Within SOGGA11, Ag_{W} in SrWO₄ (strontium tungsten oxide) in C2/c, monoclinic (1/4 substitution) is found to have a net spin moment of the cell of 3 μB and a largest spin moment on one atom of 0.706 μB. Sn_{Cr} in CrVMoO₇ (chromium vanadium molybdenum oxide) in P1̄, triclinic (1/4 substitution) was studied in r²SCAN, where its net spin moment of the cell equals 10 μB and its largest spin moment on one atom equals 2.513 μB.